Computed values

Crystal	Space group	Case	Theory	Remark	Result
initially bare monoclinic HfO2(-111), then modified (O replaced by 2 Cl: 0.8 per nm²)	-	recoil ejection of HfCl from the surface, kick along the outward normal to the group HfCl as a whole with ligands that it shared with its neighbours, which has 6 Hf-O and 1 Cl-Hf bonds to the surface and whose Hf lies 2.45 Å below the highest atom, 1.31 nm² cell at 0 K	r2SCAN meta-GGA	-	avg. Bader charge (bonded O neighbors, pre-kick) -1.32 e
polar orthorhombic (Pca21) HfO2 with La on 3.12% of the cation sites, Y on 3.12% of the cation sites and compensating vacancies on 1.56% of the O sites	-	stress-free, one quasi-random Hf30LaYO63 cell, single domain, axis 1 the long one and 3 along the polarization as counted from fluorite	DFT (PBEsol)	not checked against measurements	piezoelectric tensor component e33 -1.41 C m⁻²; piezoelectric tensor component e31 -1.40 C m⁻²; piezoelectric tensor component e32 -1.51 C m⁻²; piezoelectric tensor component e15 -0.21 C m⁻²; piezoelectric tensor component e24 0.62 C m⁻²
bare Cu(100)	-	O atom (bonded to C, and to Cu of the surface) of intact adsorbed HCOOH, coverage 0.99 per nm²	r2SCAN ΔSCF on r2SCAN+rVV10 geometries	-	O 1s binding energy (referenced to the Fermi level, calibrated to one measured line) 532.41 eV
tetragonal copper dialuminide (CuAl2)	I4/mcm, No. 140	randomly placed Co atoms on Cu sites, concentration 36% on the copper sublattice, 11.9 per 100 sites overall	r2SCAN on PBEsol geometries	-	approximate relative contribution of copper to the PDOS at E_F 22 %; approximate relative contribution of aluminum to the PDOS at E_F 30 %; approximate relative contribution of cobalt to the PDOS at E_F 48 %